Compound; System; Theory; Remark; Result
methylated amorphous SiO2 (a model of SiOCH), with 2.8 Si-CH3 and 1.4 OH per nm²; reaction CF3COOH → C2HO2F3(CH3)* (in which the surface's Si-C bond parts, with what it took from the surface in brackets), 1.45 nm² cell, gas at 10 Pa; transition-state theory on optB88-vdW//r2SCAN+rVV10; "r2SCAN+rVV10 missed its lab check on sticking probabilities; one patch of a glass that a learned potential made; the slab may have a lower form; with estimated vibrations"; log10 of the rate constant of the reaction from the adsorbed state in s⁻¹ (250 °C) -14.7
bare Ru(0001); "reaction [C5H14NSi]* + Hf(NEtMe)4 → NEtMe* + [C5H14NSi]Hf(NEtMe)3* (Hf(NEtMe)4 = tetrakis(ethylmethylamido)hafnium) at a full inhibitor layer of (dimethylamino)trimethylsilane (bound by SiMe3(NMe2) → SiC5H14N* + ½ H2; 1.9 per nm²), 1.57 nm² cell, gas at 10 Pa"; transition-state theory on rev-vdW-DF2//r2SCAN+rVV10; "not checked against measurements; from a constrained structure, not a true saddle; with estimated vibrations"; log10 of the rate constant of the reaction from the adsorbed state in s⁻¹ (250 °C) -17.5
bare Cu(111); "reaction [C4H10N]* + HfCp(NMe2)3 → NMe2* + [C4H10N]Hf(C5H5)(NMe2)2 (HfCp(NMe2)3 = (cyclopentadienyl)tris(dimethylamido)hafnium) at a full inhibitor layer of butylamine (bound by BuNH2 → C4H10N* + ½ H2; 6.1 per nm²), less one molecule per cell,, 1.48 nm² cell, gas at 10 Pa"; transition-state theory on rev-vdW-DF2//r2SCAN+rVV10; "not checked against measurements; a higher saddle may lie on the way; an inhibitor lifts off the surface, over an unknown barrier; from a constrained structure, not a true saddle; includes a rearrangement of the surface; the top may be a constrained point on the way into the layer; with estimated vibrations"; log10 of the rate constant of the reaction from the adsorbed state in s⁻¹ (250 °C) -13.1
a-Al2O3 with a surface OH coverage of 7.2 per nm²; reaction InMe3 → InMe2* + Me* (InMe3 = trimethylindium), lateral cell area 1.11 nm², under 10 Pa of gas; transition-state theory on optB88-vdW//r2SCAN+rVV10; "r2SCAN+rVV10 missed its lab check on sticking probabilities; includes a surface proton's move; one patch of a glass that a learned potential made; the slab has a lower form; with estimated vibrations"; log10 of the rate constant of the reaction from the adsorbed state in s⁻¹ (250 °C) 8.8
a-HfO2 with a surface OH coverage of 6.7 per nm²; "reaction O-[C4H12NSi]* + Hf(OtBu)4 → O-Hf(OtBu)3* + [C4H12NSi]OtBu (Hf(OtBu)4 = tetrakis(tert-butoxo)hafnium) at a full inhibitor layer of bis(dimethylamino)dimethylsilane (bound by SiMe2(NMe2)2 + H* → SiC4H12N* + C2H7N; 1.7 per nm²), less one molecule per cell,, lateral cell area 1.19 nm², under 10 Pa of gas"; transition-state theory on ωB97M-V//r2SCAN+rVV10; "not checked against measurements; crowded by its periodic images; from a constrained structure, not a true saddle; one patch of a glass that a learned potential made; with estimated vibrations"; log10 of the rate constant of the reaction from the adsorbed state in s⁻¹ (250 °C) -2.8
a-TiO2 with a surface OH coverage of 4.1 per nm²; "reaction O-H* + Ru(EtCp)2 → O-Ru(EtCp)* + EtCpH (Ru(EtCp)2 = bis(ethylcyclopentadienyl)ruthenium) at a full inhibitor layer of 3-hexyne (bound by hexyne + H* → C6H11*; 2.7 per nm²), lateral cell area 1.46 nm², under 10 Pa of gas"; transition-state theory on optB88-vdW//r2SCAN+rVV10; "not checked against measurements; an unconfirmed saddle; one patch of a glass that a learned potential made; with estimated vibrations"; log10 of the rate constant of the reaction from the adsorbed state in s⁻¹ (250 °C) -17.7
a-Ta2O5 with a surface OH coverage of 4.7 per nm²; "reaction [C5H7O2]* + MoCl5 → Cl* + [C5H7O2]MoCl4* at a full inhibitor layer of acetylacetone (enol) (bound by Hacac + OH* → C5H7O2* + H2O; 3.1 per nm²), less one molecule per cell,, lateral cell area 1.27 nm², under 10 Pa of gas"; transition-state theory on HSE06-D3(BJ)//r2SCAN+rVV10; "not checked against measurements; one patch of a glass that a learned potential made; the slab has a lower form; with estimated vibrations"; log10 of the rate constant of the reaction from the adsorbed state in s⁻¹ (400 °C) 2.0
amorphous Si3N4 with 4.3 NH2 and 4.3 NH per nm²; "reaction nPrCOOH → C4H7O2* + H* (by O-H scission, opening one of the surface's Si-N bonds; nPrCOOH = butanoic acid), 1.16 nm² cell, gas at 10 Pa"; transition-state theory on optB88-vdW//r2SCAN+rVV10; "r2SCAN+rVV10 missed its lab check on sticking probabilities; its edge-sharing tetrahedra may be unusually reactive; one patch of a glass that a learned potential made; the slab has a lower form; with estimated vibrations"; log10 of the rate constant of the reaction from the adsorbed state in s⁻¹ (250 °C) 9.4
clean Mo(110) surface; "reaction [C4H7O]* + Mo(NtBu)2(NMe2)2 → NMe2* + [C4H7O]Mo(NtBu)2(NMe2)* (Mo(NtBu)2(NMe2)2 = bis(tert-butylimido)bis(dimethylamido)molybdenum) at a full inhibitor layer of butanal (bound by butanal → C4H7O* + ½ H2; 5.9 per nm²), less one molecule per cell,, lateral cell area 1.54 nm², under 10 Pa of gas"; transition-state theory on rev-vdW-DF2//r2SCAN+rVV10; "not checked against measurements; from a constrained structure, not a true saddle; with estimated vibrations"; log10 of the rate constant of the reaction from the adsorbed state in s⁻¹ (250 °C) -45.7
clean W(110) surface; "reaction [C4H12NSi]* + Hf(NMe2)4 → NMe2* + [C4H12NSi]Hf(NMe2)3* (Hf(NMe2)4 = tetrakis(dimethylamido)hafnium) at a full inhibitor layer of bis(dimethylamino)dimethylsilane (bound by SiMe2(NMe2)2 → SiC4H12N* + C2H6N*; 1.3 per nm²), lateral cell area 1.48 nm², under 10 Pa of gas"; transition-state theory on optB88-vdW//r2SCAN+rVV10; "not checked against measurements; from a constrained structure, not a true saddle; with estimated vibrations"; log10 of the rate constant of the reaction from the adsorbed state in s⁻¹ (250 °C) -21.1
bare TiN(100); "reaction [C2H6N]* + Ru(EtCp)(dmpd) → dmpd* + [C2H6N]Ru(EtCp)* (Ru(EtCp)(dmpd) = (2,4-dimethylpentadienyl)(ethylcyclopentadienyl)ruthenium) at a full inhibitor layer of bis(dimethylamino)dimethylsilane (bound by SiMe2(NMe2)2 → SiC4H12N* + C2H6N*; 1.1 per nm²), less one molecule per cell,, 1.78 nm² cell, gas at 10 Pa"; transition-state theory on rev-vdW-DF2//r2SCAN+rVV10; "not checked against measurements; a structure isn't fully relaxed; from a constrained structure, not a true saddle; its electronic state is in doubt; with estimated vibrations"; log10 of the rate constant of the reaction from the adsorbed state in s⁻¹ (250 °C) -24.1
Cu2O(100) with 5.6×10¹⁴ cm⁻² bridging OH (copper native oxide model); "reaction O-[C6H11]* + HfCl4 → O-HfCl3* + [C6H11]Cl at a full inhibitor layer of 3-hexyne (bound by hexyne + H* → C6H11*; 2.8 per nm²), less one molecule per cell,, lateral cell area 1.43 nm², under 10 Pa of gas"; transition-state theory on optB88-vdW//r2SCAN+rVV10; "not checked against measurements; a higher saddle may lie on the way; a surface atom is drawn up, over an unknown barrier; an unconfirmed saddle; other bonds change too; with estimated vibrations"; log10 of the rate constant of the reaction from the adsorbed state in s⁻¹ (250 °C) -19.1
amorphous WO3 with 4.1 OH per nm² (a model of tungsten's native oxide); reaction O-H* + HfCp2Cl2 → O-Hf(C5H5)Cl2* + CpH (HfCp2Cl2 = dichlorobis(cyclopentadienyl)hafnium), 1.46 nm² cell, gas at 10 Pa; transition-state theory on rev-vdW-DF2//r2SCAN+rVV10; "this method missed its lab check on sticking probabilities; a lower path may exist; one patch of a glass that a learned potential made; with estimated vibrations"; log10 of the rate constant of the reaction from the adsorbed state in s⁻¹ (250 °C) 0.5
clean Pt(111) surface; reaction HfCp2Cl2 → Hf(C5H5)Cl2* + C5H5* (HfCp2Cl2 = dichlorobis(cyclopentadienyl)hafnium), lateral cell area 1.07 nm², under 10 Pa of gas; transition-state theory on optB88-vdW//r2SCAN+rVV10; "r2SCAN+rVV10 missed its lab check on sticking probabilities; a lower, reacted state exists; its electronic state is in doubt; the saddle covers only part of the step; the saddle may be that of another motion; with estimated vibrations"; log10 of the rate constant of the reaction from the adsorbed state in s⁻¹ (250 °C) 8.8